RPBE gives O diffusion along the coincidence-site-lattice interface between Rh(111) and β-Si3N4(0001) (surface cell ratio 25:3, misorientation 30°, ε1 = 2% and ε2 = 2% in Si3N4) (remark: the same calculation in r2SCAN missed its lab check; an idealized interface; metastable, as the host can rebuild around the defect) an energy of the interstitial O above the most stable state of O there of 0.26 eV.